| compound | symmetry | case | method | remark | isotropic hyperfine parameter a for ²⁷Al [MHz] | b(²⁷Al) = (A∥ − A_iso)/2 [MHz] |
|---|---|---|---|---|---|---|
| wurtzite AlN | P63mc | Hf on Al's site next to Si on Al's site, charge +1, spin 1/2, about C1 symmetry, nucleus: Al with 4 N at 1.87 to 1.90 Å, 3.03 Å from the atom with the most spin | DD-PBE0 on HSE06 geometries | sensitive to the k-mesh; the isotropic part lacks core polarization | 38.5 | -0.34 |
| α-alumina | - | Cr_{Al}, charge +1, spin 1, about C1 symmetry, nucleus: Al with 6 O at 1.85 to 1.96 Å, 3.26 Å from the atom with the most spin, mean of 2 alike | PBEsol on HSE06 geometries | the isotropic part lacks core polarization | 6.01 | 0.88 |